crystal; symmetry; theory; colour CIELAB (L*); colour CIELAB (a*); colour CIELAB (b*); colour CIELAB (C*)
cubic AuCdSb; F4̄3m; DFT-r2SCAN; 78; -2; -11; 11
tetragonal PtCuIn; P4/nmm; DFT-r2SCAN; 85; 1; 10; 10
Sc3Zn9Al2; Immm; DFT-r2SCAN; 79; 0.00; 4; 4
Mg2Ir2Sn; C2/c; DFT-r2SCAN; 74; 0.00; 2; 2
Y6GaTe5; C2/m; r²SCAN+rVV10; 62; -3; 8; 9
D022 TaNi3; I4/mmm; DFT-r2SCAN; 80; 0.00; -3; 3
monoclinic Y₆SnTe₂Se₃; C2/m; r²SCAN+rVV10; 62; 2; -4; 5
cubic Ni₂GaAl; Fm3̄m; DFT-r2SCAN; 65; 5; -14; 15
La4PSeS2; P2/m; r²SCAN+rVV10; 41; 4; -21; 22
tetragonal Ti₂MnB₂; P4/mbm; DFT-r2SCAN; 79; -2; -1; 3
orthorhombic LaPdAu₂; Pmmn; DFT-r2SCAN; 71; 2; 3; 4
tetragonal Pt₁₂ZnSn₃; P4/mmm; DFT-r2SCAN; 84; -2; 2; 3
tetragonal Hf₂Al₃; P4/m; DFT-r2SCAN; 78; 0.00; 3; 3
ScMg2Rh; Cmcm; DFT-r2SCAN; 76; 2; 0.00; 2
tetragonal CaAg₂P₂; I4/mmm; DFT-r2SCAN; 71; -3; 0.00; 3
CoS; P4/nmm; r²SCAN+rVV10; 74; -4; 4; 6